compound	symmetry	case	functional	remark	result	experiment
Ba2 Se8 Ti3	C2/m	-	PBEsol	-	energy of formation -1.3 eV/atom	-
Al1 O1 Zr6	R-3	-	r²SCAN	-	volume 20 Å³/atom	-
LaZrGe	P4/nmm	-	r²SCAN+D3(BJ)+SOC	-	density of states within about 0.4 eV of the Fermi level 1.115 states/eV per atom	-
bcc iron (110) surface	-	5.9 Å thick	PBEsol	-	net moment 2.5 μB/atom	-
RbNiBr3	P63/mmc	(10-10) surface, 6.3 Å film	HISS	not the ground state	computed band gap 4.2 eV	-
TaCrFe2Ir12	Pmm2	-	PET-OMat-S (machine-learned potential)	not the ground state	transverse speed of sound in a polycrystal 2.972 km/s; elastic Debye temperature 404.1 K	-
nickel disulfide (100) surface	Pnnm	9.0 Å thick	r²SCAN+rVV10	-	work function 5.2 eV	-
orthorhombic MnAl₆	-	Li dopant on an Al site (site 1 of 3), 1-in-24 replacement	r²SCAN	-	lattice constant a 7.485 Å; lattice constant b 6.372 Å; lattice constant c 8.795 Å; mean distance from the doped site to its 11 nearest neighbours 2.721 Å; change in volume per atom 0.261 %	-
Ac1 I1 Pt1	-	neutral antisite I on the Pt sublattice in a sheet, 24 atoms per supercell, pure elements as reference	r²SCAN	-	defect formation energy 1.0 eV	-
Ir3 Rh1	P4/mmm	-	HISS	-	density of states within about 0.4 eV of the Fermi level 0.690 states/eV per atom	-
B4 N1 P3	Imm2	-	rev-vdW-DF2	doubtful: the gap is so narrow that the bands may be inverted	hole mass (harmonic mean over directions) 0.322 m_e	-
Pt1 S4 Se3 Y8	R-3m	neutral Y vacancy defect (next to 3 S and 3 Se), cell size N_atoms = 64	HSE06	-	density of states within about 0.4 eV of the Fermi level 0.356 states/eV per atom	-
As5 P1	Aem2	sheet, 1-layer	HSEsol	doubtful	ionization energy 4.7 eV	-
SrZnO2	P3121	(10-10) surface, 6.5 Å film	r²SCAN	-	electron affinity 2.0 eV	-
Cu1 Hf6 Zn5	C2/m	Au dopant on a Zn site (site 1 of 3), 1-in-10 replacement	HSE06	-	density of states within about 0.4 eV of the Fermi level 0.462 states/eV per atom	-
FeRh4	I4/mmm	Os substituting for Fe, 1 in 5	PBEsol	not the ground state	density of states within about 0.4 eV of the Fermi level 1.280 states/eV per atom; spin polarisation near the Fermi level 2.36 %; net spin moment of the cell 9.313 μB; largest spin moment on one atom 2.404 μB	-
LaRuFeP2	I-4m2	(100) surface, 3.9 Å film	r²SCAN	doubtful	density of states within about 0.2 eV of the Fermi level 0.646 states/eV per atom	-
tetragonal zircon bismuth vanadate (100) surface	I4₁/amd	7.3 Å thick	PBEsol	-	computed smallest direct gap 3.052 eV	-
Pt2 Ta1	-	(001) film, ~8 Å slab cut parallel to {11-20} of the hexagonal parent structure, with Al occupying the outermost Ta sites	r²SCAN	-	work function 4.6 eV	-
beta-gallium(III) selenide	-	Ca dopant on a Ga site (site 2 of 2), 1-in-20 replacement	PBEsol	doubtful	computed widest gap near the Fermi level 0.822 eV	undoped Ga2Se3 (β, Cc): band gap 2.04 eV (77 K, indirect, electroabsorption)
C1 Ce1 Cr2 Si2	P4/mmm	neutral native C interstitial, 24 atoms per supercell, pure elements as reference	rMS-RPBEl	doubtful: it includes the strain energy of another functional's geometry	defect formation energy 2.8 eV	-
ordered Zr₁.₅Ti₁.₅Au	Pmm2	neutral antisite Zr on the Au sublattice (site 1 of 2), cell size N_atoms = 32	r²SCAN+SOC	-	density of states within about 0.4 eV of the Fermi level 1.091 states/eV per atom	-
Cs2HfCl4Br2	C2/m	-	PET-MAD-S 1.6 (machine-learned potential)	-	bulk modulus 13 GPa	-
Ag1 Cs2 Cu1 O4 (010) surface	Amm2	10.4 Å thick	PBEsol	-	electron affinity 2.9 eV	-